First-principles data

[vdW-DF2] monoclinic Sn2Pt2S6TeSe [#8]: mean electron effective mass = 0.45 electron masses